At the r²SCAN level, the strontium platinum indium oxide Sr2PtInO6 [P2_1/c] shows a net moment of 0.10 μB/atom.

According to r2SCAN+U, Ba2MoO4 [Immm] has a net moment of 0.00 μB/atom.

At the r2SCAN+U level, the zinc manganese oxide ZnMnO3 [R-3] shows a net moment of 0.60 μB/atom.

At the r2SCAN+U level, the lutetium tungsten oxide LuWO4 [P2/c] shows a net moment of 0.00 μB/atom.

According to r2SCAN+U, SrCrAs2O8 [C2/m] has a net moment of 0.00 μB/atom.

At the r²SCAN level, the silver iridium fluoride AgIrF7 [Pnma] shows a net moment of 0.00 μB/atom.

According to r2SCAN+U, InCr(BO3)2 [R-3] has a net moment of 0.30 μB/atom.

According to r²SCAN, the magnesium aluminum chromium sulfide Mg2Al3CrS8 [R-3m] has a net moment of 0.00 μB/atom.

According to r2SCAN+U, the strontium ytterbium molybdenum oxide Sr2YbMoO6 [P2_1/c] has a net moment of 0.00 μB/atom.

At the r²SCAN level, Hg-1223 (Hg1223) shows a net moment of 0.00 μB/atom.

At the r²SCAN level, CeB2C [R-3m] shows a net moment of 0.00 μB/atom.

According to r2SCAN+U, Co2BiBP2O10 [P2_1/m] has a net moment of 0.00 μB/atom.

At the r2SCAN+U level, the zinc cobalt aluminum oxide Zn3CoAl8O16 [P-4m2] shows a net moment of 0.00 μB/atom.

According to r2SCAN+U, MnCuTeO6 [P4_2nm] has a net moment of 0.22 μB/atom.

According to r2SCAN+U, the cesium sodium cobalt fluoride Cs2NaCoF6 [C2/m] has a net moment of 0.40 μB/atom.

According to r2SCAN+U, TiLiSi2O6 [C2/c] has a net moment of 0.10 μB/atom.

At the r²SCAN level, Ba2InOsO6 [Fm-3m] shows a net moment of 0.00 μB/atom.

According to r²SCAN, zircon-type europium orthoarsenate has a net moment of 1.00 μB/atom.

At the r2SCAN+U level, Mo2Ca3Si3O12 [Ia-3d] shows a net moment of 0.00 μB/atom.

According to r2SCAN+U, AlMoO9P2 [P4/ncc] has a net moment of 0.00 μB/atom.

At the r2SCAN+U level, FeTiF6 [P-1] shows a net moment of 0.00 μB/atom.

At the r2SCAN+U+rVV10 level, Mn3Sr4O8Cl2 [I4/mmm] shows a net moment of 0.00 μB/atom.

At the r2SCAN+U level, the strontium indium molybdenum oxide Sr2InMoO6 [P2_1/c] shows a net moment of 0.10 μB/atom.

According to r²SCAN, NbGdNaKO5 [P4/nmm] has a net moment of 0.78 μB/atom.